Calculated properties

At the r2SCAN level, a B2Li2Na2O5(001) slab (Cmcm, orthorhombic) (a half-occupied layer of NaO termination above B) shows an outward relaxation of surface Na atoms relative to the slab center of -0.35 angstrom and an outward relaxation of surface O atoms relative to the slab center of -0.71 angstrom.
According to r2SCAN, Ni migration by the interstitial mechanism in HfSiO4 (I41/amd) (zircon-type, charge +2, unpaired electrons: 2) has a migration energy (Em) parallel to [0 0 1] of 0.81 eV and an upper bound on the 3D migration barrier of 2.51 eV.